With DFT-r2SCAN, we obtain for Al replacing Si at the commensurate interface of B20 CoSi(001) with O-terminated α-quartz SiO2(0001) (solute replacing the most open Si atom, one per 1.54 nm², 8:7 surface-cell coincidence, 0° rotation, strain on SiO2 2.9% and 1.8%) (remark: not checked against measurements; an idealized interface, with no sites tried inside the SiO2; the partner has distorted; the host has moments that may be an artifact; the interface was relaxed in a higher electronic state) a segregation energy from a substitutional site in bulk CoSi (negative if bound) of -0.16 eV. Calculations on cyclo[CH(CH2CH3)CH2CH2CH2CH2CH2]* on Mo(110) with detailed balance with unit sticking on rev-vdW-DF2 (remark: this method missed its lab check on binding energies) yield a log10 of the desorption rate constant in s⁻¹ (200 °C) of 7.7, a log10 of the desorption rate constant in s⁻¹ (300 °C) of 9.2 and a log10 of the desorption rate constant in s⁻¹ (400 °C) of 10.3. Calculations on HfCp2Cl2 adsorbed on bare monoclinic WO3(001) (coverage 0.92 per nm², reacted: split into HfC10H10Cl (on O and W) and Cl (on W), 1 Hf-Cl bond opened) with rev-vdW-DF2//r²SCAN+rVV10 (remark: not checked against measurements; other products may be lower) yield a reactive adsorption energy from the gas (negative if exothermic) of -1.34 eV. With DFT-r2SCAN, we obtain for oxygen vacancy with 2 incorporated hydrogen atoms near the interface of amorphous HfO2 on amorphous In2O3 (z = 0.6 Å into amorphous In2O3, with z = 0 at interface 1) (remark: one site in one model; a lower structure may be missing; the passivant doesn't stay bonded at the defect; includes a wider rearrangement of the stack; not checked against measurements) a passivation reaction energy (negative if exothermic) exchanging atoms with H2 molecules (Fermi level at mid-gap of amorphous In2O3) of -4.73 eV. Calculations on interstitial H near the Si(001)/HfO2 interface (0.6 Å into the Si from interface 1, the upper (001) face of Si against HfO2, bonded to 1 O at charge +1, bonded to 1 Hf + 1 Si at charge -1) with HISS (remark: one site in one model; its depth differs with its charge; the same calculation in HSE06 missed its lab check) yield an effective correlation energy U (charge 0) of -1.65 eV. With optB88-vdW//r²SCAN+rVV10, we obtain for the reaction [C4H9S]* + HfCp(NMe2)3 → NMe2* + [C4H9S]Hf(C5H5)(NMe2)2 (HfCp(NMe2)3 = (cyclopentadienyl)tris(dimethylamido)hafnium) at a full inhibitor layer of butanethiol (bound by BuSH + OH* → C4H9S* + H2O; 3.3 per nm²), less one molecule per cell, on amorphous HfO2 with 6.7 OH per nm² (1.19 nm² cell) (remark: not checked against measurements; from a constrained structure, not a true saddle; one patch of a glass that a learned potential made; the constraint may raise the top; the products lie above the transition state) a transition-state energy (relative to the separated reactants) of 0.37 eV. Calculations on rutile TiO2 ((110) film clamped to the lattice of MoO2, space group Imma, the ideal rutile cell's axes a ≤ b, single domain at 0 K and fixed strain) with DFT-PBEsol (remark: the same calculation in r2SCAN+rVV10 missed its lab check; undoped rutile TiO2 comes out much too soft) yield a mean static permittivity of 74.6, a static permittivity normal to the film of 82.9, a static permittivity along a of 59.8, a static permittivity along b of 59.8 and a static permittivity along c of 104. With PBE0-D3(BJ)/SMD//B3LYP-D4, we obtain for aqueous Si-O scission with the HF/H3O⁺ pair as the etchant (Si(OH)3-OSiH3 cluster for SiO2) (associative mechanism, 3 additional explicit waters, preformed etchant complex at 1 mol/L) (remark: this method missed its lab check) a Gibbs energy barrier at 25 °C (largest rise from the reactants or any minimum reached first) of 65.8 kJ/mol and a log10 of the Eyring rate per bond in s⁻¹ (25 °C, 1 mol/L of preassociated etchant) of 1.3. With rev-vdW-DF2, we obtain for Ni(tmeda)Cl adsorbed on Ni/Si-terminated NiSi(111) (tmeda: tetramethylethylenediamine) a C-C bond length within the adsorbate of 1.52 Å and a Ni-Cl bond length within the adsorbate of 2.38 Å. With ωB97M-V/SMD//B3LYP-D4, we obtain for the cleavage of the Si–O bond in Si(OH)3-OH by aqueous H2F3⁻ (extra explicit waters: 3, etchant: 1 M, mechanism: associative) (remark: this method missed its lab check) a gas-phase electronic part of the Gibbs energy barrier at 25 °C of -29.6 kJ/mol, a continuum solvation part of the Gibbs energy barrier at 25 °C of 19.2 kJ/mol, a zero-point part of the Gibbs energy barrier at 25 °C of 7.8 kJ/mol, a thermal enthalpy part of the Gibbs energy barrier at 25 °C of 2.9 kJ/mol and an entropic (-TΔS) part of the Gibbs energy barrier at 25 °C of 45.4 kJ/mol. With HSE06 on r²SCAN geometries, we obtain for an O atom (bonded to 2 In, 1 Ga and 1 Zn; 2.83 Å from the defect) at interstitial H (charge +1; as a hydroxyl; nearest metals Zn at 2.5 Å, In at 2.6 Å, Ga at 2.6 Å, Zn at 2.6 Å and Zn at 2.8 Å) in a-InGaZnO4 at a low density of 4.75 g/cm³ (remark: such values missed their lab check; a learned potential made the glass; includes a lasting rearrangement of the glass) a quadrupole coupling C_Q of ¹⁷O of 3.34 MHz. With B2GP-PLYP-D3(BJ)//ωB97X-D3(BJ), we obtain for gaseous AuI (name: gold monoiodide) (remark: not checked against measurements; includes a large, rough spin-orbit shift) a vertical ionization energy of 9.03 eV and an adiabatic ionization energy of 9.03 eV. With LAK + Boltzmann transport with a constant mean free path, we obtain for Mg3Hg (space group P63/mmc) (relaxed using the r2SCAN functional) (remark: the same calculation in r2SCAN missed its lab check; a component's sign depends on the scattering that is assumed) an ordinary weak-field Hall coefficient at 295 K (negative if electron-like) (field along a) of -6.74 ×10⁻¹⁰ m³/C, an ordinary weak-field Hall coefficient at 295 K (negative if electron-like) (field along c) of -0.578 ×10⁻¹⁰ m³/C and an ordinary weak-field Hall coefficient at 295 K (negative if electron-like) (averaged over directions) of -4.69 ×10⁻¹⁰ m³/C. With rev-vdW-DF2, we obtain for single Mo atom on freestanding pristine monolayer 1H-TaS2 (remark: not checked against measurements) a barrier to pass through the sheet from its deepest site of 2.45 eV. Calculations on gaseous RuBr4 (name: ruthenium tetrabromide) with B2GP-PLYP-D3(BJ)//ωB97X-D3(BJ) (remark: not checked against measurements; spin-contaminated) yield a vertical electron affinity of 2.66 eV. With scalar-relativistic Hartree-Fock, we obtain for an isolated Cu⁰–Pt⁰ atom pair (lowest state found, referenced to the free atoms) (remark: not checked against measurements) an interaction energy (0.35 Å apart) of 7919.4 eV, an interaction energy (0.4 Å apart) of 5373.1 eV, an interaction energy (0.45 Å apart) of 3777.1 eV, an interaction energy (0.5 Å apart) of 2718.4 eV, an interaction energy (0.6 Å apart) of 1433.1 eV and an interaction energy (0.7 Å apart) of 778.5 eV. With r²SCAN with semicore states, we obtain for an In atom (bonded to 5 O at 2.03 to 2.27 Å) (the lower in coupling of 2 such) in non-crystalline In–Ga–Zn oxide with [In]:[Ga]:[Zn] = 1:4:1 (quenched, defect-free, sample ID 2) (remark: such values missed their lab check, which had only other elements; a learned potential made the glass) a quadrupole coupling C_Q of ¹¹⁵In of -321 MHz. With HISS + one-dimensional multiphonon theory with HSE06 coupling, we obtain for interstitial Au in 4H-silicon carbide (space group P63mc) (spin state with total moment 0 μB for defect charge +1 and 1 μB for defect charge 0, metastable form of the defect at charge +1) (remark: one charge is never the lowest (negative U); depends on where the coupling is taken; such values missed their lab check badly, and real capture can be far faster) a direct multiphonon capture cross-section at 300 K (hole capture at charge 0) of 8.4e-24 cm². With non-spin-polarized r²SCAN+rVV10//rev-vdW-DF2 in VASP, we obtain for decomposition of adsorbed CH2C to adsorbed CH2 and adsorbed atomic carbon on the Cu(111) surface (remark: the same calculation in rev-vdW-DF2 missed its lab check; these minima needn't be the lowest) a forward barrier from the local minimum just before the transition state of 2.504 eV and a reverse barrier from the local minimum just after the transition state of 0.307 eV. Calculations on polar orthorhombic (Pca21) ZrO2 with Sr on 6.25% of the cation sites and compensating vacancies on 3.12% of the O sites, with the dopants filling adjacent cation planes in turn, normal to the polar phase's c axis (stress-free, Zr30Sr2O62 cell) with DFT (LDA) (remark: not checked against measurements) yield a mean optical permittivity of 5.35. With HISS, we obtain for a near-interface N_O defect in a-Al2O3/In2O3(001) (bixbyite) (0.1 Å away from interface 1, within the bixbyite In2O3) (remark: one site in one model; a metastable level in HSE06; includes a wider rearrangement of the stack; the same calculation in HSE06 missed its lab check) a transition level above valence band of bixbyite In2O3 (+2/+1) of 2.40 eV and a transition level above valence band of bixbyite In2O3 (+1/0) of 1.65 eV. With PBEsol (partly with r²SCAN force constants) + T-matrix and Boltzmann transport, we obtain for Al-site Li in cubic aluminum arsenide (1E20 defects/cc, defect charge -2, free-carrier scattering off) (remark: the same calculation in r2SCAN missed its lab check on dopants that give free carriers; the defect's scattering is probably a little low; the change in the bonds probably reaches beyond the atoms calculated) a mean phonon-defect scattering rate (0.5 THz) of 0.039 ns⁻¹, a mean phonon-defect scattering rate (1 THz) of 0.75 ns⁻¹, a mean phonon-defect scattering rate (1.5 THz) of 6.6 ns⁻¹, a mean phonon-defect scattering rate (2 THz) of 71 ns⁻¹, a mean phonon-defect scattering rate (3 THz) of 59 ns⁻¹ and a mean phonon-defect scattering rate (4 THz) of 68 ns⁻¹. With harmonic transition-state theory on rev-vdW-DF2, we obtain for the surface reaction TiF4* → TiF3* + F* on the Al-terminated γ-TiAl(110) surface (remark: this method missed its lab check on barriers) a log10 of the forward rate constant in s⁻¹ (200 °C) of 2.3, a log10 of the forward rate constant in s⁻¹ (300 °C) of 4.3, a log10 of the forward rate constant in s⁻¹ (400 °C) of 5.7, a log10 of the backward rate constant in s⁻¹ (300 °C, per site at unit coverages) of 11.0 and a log10 of the reaction probability per collision from the gas (300 °C) of 0.0. Calculations on MoF6(ads) on Mo5Si3(110) with Si termination with rev-vdW-DF2 yield a zero-point energy change on adsorption of -0.03 eV, a net Bader charge on the adsorbate of -1.64 e, a work function change on adsorption (one adsorbate per 1.01 nm²) of 0.87 eV and a highest harmonic wavenumber of the adsorbate of 680 cm-1.